With r2SCAN, we obtain for Ag2Cu2TeO6 in C2/m (T = 600 K) a cubic forces at classical thermal displacements percent of harmonic of 24, a four phonon percent of heat carrying phonons scattering of 28 and a tunnelling percent of conductivity of 16.
With r2SCAN, we obtain for α-Dy2S3 (T = 600 K) a cubic forces at classical thermal displacements percent of harmonic of 22, a four phonon percent of heat carrying phonons scattering of 12 and a tunnelling percent of conductivity of 21.
Calculations on Ca5FeSi6O18 in P-1 (at 600 K) with r2SCAN+U yield a cubic forces at classical thermal displacements percent of harmonic of 19, a four phonon percent of heat carrying phonons scattering of 19 and a tunnelling percent of conductivity of 44.
With r2SCAN+rVV10, we obtain for CaMn8S16 in P-3m1 (at 300 K) a cubic forces at classical thermal displacements percent of harmonic of 20, a four phonon percent of heat carrying phonons scattering of 3 and a tunnelling percent of conductivity of 6.
With r2SCAN, we obtain for Gd2Ge2O7 in Fd-3m (at 600 K) a cubic forces at classical thermal displacements percent of harmonic of 17, a four phonon percent of heat carrying phonons scattering of 17 and a tunnelling percent of conductivity of 25.
With r2SCAN+rVV10, we obtain for KGdTe2 in R-3m (T = 300 K) a cubic forces at classical thermal displacements percent of harmonic of 22, a four phonon percent of heat carrying phonons scattering of 12 and a tunnelling percent of conductivity of 3.
With r2SCAN+U, we obtain for Ca2MnWO6 in R3 (T = 300 K) a cubic forces at classical thermal displacements percent of harmonic of 16, a four phonon percent of heat carrying phonons scattering of 5 and a tunnelling percent of conductivity of 11.
Calculations on Ca2GeS4 in Pnma (T = 600 K) with r2SCAN+rVV10 yield a cubic forces at classical thermal displacements percent of harmonic of 26, a four phonon percent of heat carrying phonons scattering of 15 and a tunnelling percent of conductivity of 20.
Calculations on BiMgO(PO4) in P2_1/c (T = 300 K) with r2SCAN yield a cubic forces at classical thermal displacements percent of harmonic of 13, a four phonon percent of heat carrying phonons scattering of 7 and a tunnelling percent of conductivity of 14.
Calculations on Sr3CoRuO6 in C2/c (T = 600 K) with r2SCAN+U yield a cubic forces at classical thermal displacements percent of harmonic of 22, a four phonon percent of heat carrying phonons scattering of 19 and a tunnelling percent of conductivity of 34.
Calculations on ThOS in P4/nmm (at 300 K) with r2SCAN yield a cubic forces at classical thermal displacements percent of harmonic of 12, a four phonon percent of heat carrying phonons scattering of 4 and a tunnelling percent of conductivity of 1.
With r2SCAN, we obtain for Li2SrGeS4 in I-42m (T = 300 K) a cubic forces at classical thermal displacements percent of harmonic of 17, a four phonon percent of heat carrying phonons scattering of 7 and a tunnelling percent of conductivity of 5.
Calculations on Sr3Ga3Ge2TaO14 in P321 (T = 300 K) with r2SCAN yield a cubic forces at classical thermal displacements percent of harmonic of 16, a four phonon percent of heat carrying phonons scattering of 16 and a tunnelling percent of conductivity of 27.
With r2SCAN+U, we obtain for CaMnSnO4 in Imma (T = 600 K) a cubic forces at classical thermal displacements percent of harmonic of 23, a four phonon percent of heat carrying phonons scattering of 9 and a tunnelling percent of conductivity of 18.
Calculations on Cu2ZnSnS4 in P-42c (T = 300 K) with r2SCAN yield a cubic forces at classical thermal displacements percent of harmonic of 22 and a four phonon percent of heat carrying phonons scattering of 16.
With r2SCAN+U, we obtain for K2MnU3O11 in R-3c (T = 300 K) a cubic forces at classical thermal displacements percent of harmonic of 14, a four phonon percent of heat carrying phonons scattering of 7 and a tunnelling percent of conductivity of 19.